Computed values

crystal, symmetry, case, theory, result
ordered Cd0.5Zn0.5Se, R3m, "(11-20) surface, film thickness 6.2 Å", DFT-r2SCAN, ionization potential 5.93 eV
PtAuGa2, P-3m1, -, MS-PBEl, density of states within about 0.4 eV of the Fermi level 0.364 states/eV per atom